Computed values

Compound  Space group  Theory  Magnetic moment [μB per atom]
KAuBr2  P2_1/c  r2SCAN+rVV10  0.0
CsSc(SH)4  I-4  r2SCAN+rVV10  0.0
K3W2Cl9 (tripotassium nonachloroditungstate)  R3  DFT-r2SCAN  0.0
KLa2NbO6  C2/m  DFT-r2SCAN  0.0